{"compound": "S2SeY2", "space_group": "#166", "method": "HISS+SOC", "calculated band gap [eV]": 3.55}
{"compound": "AuIn4Ni3", "space_group": "#229", "method": "HSE06", "calculated band gap [eV]": 0.00}